DFT results

PET-MAD-S 1.6 (machine-learned potential) gives the point defect Cl_S (next to 2 Pt and 1 Sn) in PtS2Se4Sn2 (space group No. 8) (1 out of 6) (remark: doubtful: it includes the strain energy of another functional's geometry) a substitution energy of -0.09 eV.
GGA-PBE predicts that the point defect Te_P (site 2 of 3) in Al4AsP3 (space group No. 160) (1 out of 12) has a substitution energy of 1.49 eV.
PET-OMAD-S (machine-learned potential) gives the point defect In_Al in cobalt aluminum oxide CoAlO3 (space group No. 148) (1 out of 8) a substitution energy of 4.77 eV.
GGA-PBE gives the point defect Ta_Mo in double perovskite Ba2FeMoO6 (1 out of 4) a substitution energy of -2.96 eV.
r²SCAN gives the point defect In_Pb (site 1 of 5) in Pb5S3SeTe (space group No. 160) (1 out of 20) (remark: doubtful: it includes the strain energy of another functional's geometry) a substitution energy of 0.76 eV.
GGA-PBE predicts that the point defect Cd_Al in intermetallic Li3Al2 (space group No. 166) (+1% biaxial strain in the (0001) plane (cubic {111}), 1 in 14 substituted) (remark: doubtful: it includes the strain energy of another functional's geometry) has a substitution energy of -0.06 eV.
rSCAN predicts that the point defect B_Si (site 2 of 4) in CGe5Si6 (space group No. 25) (1 out of 12) (remark: doubtful: it includes the strain energy of another functional's geometry) has a substitution energy of 1.73 eV.
PET-OMAD-S+D3(BJ) (machine-learned potential) predicts that the point defect S_As (site 2 of 2) in As2Ga5In2P5 (space group No. 8) (1 out of 6) has a substitution energy of -0.65 eV.
BLYP predicts that the point defect Cd_Sb in a sheet of Ge2SbScSe5 (1 out of 4) (remark: doubtful: it includes the strain energy of another functional's geometry) has a substitution energy of -0.65 eV.
PET-OMat-S (machine-learned potential) predicts that the point defect Pb_In in indium gallium aluminum nitride InGaAl2N4 (space group No. 111) (1 out of 4) has a substitution energy of 2.29 eV.
PET-OMat-S (machine-learned potential) predicts that the point defect Au_Os in CsCl-type OsTi (1 out of 16) has a substitution energy of 1.41 eV.
PBE+D3(BJ) predicts that the point defect Te_I (next to 2 Cd) in cadmium mercury iodide CdHgI4 (space group No. 115) (1 out of 16) has a substitution energy of 1.93 eV.